Simulation summary

r²SCAN run on In at the Σ17 (530)[001] symmetrical tilt grain boundary in body-centred cubic Mo, one solute atom per 0.87 nm² (remark: this method missed its lab check) finished: segregation energy from a substitutional site in bulk Mo (negative if bound) (most stable site) = -0.75 eV